First-principles data

DFT (PBE) run on In₂Sc₄YN₇ (space group #8) finished: computed band gap = 0.87 eV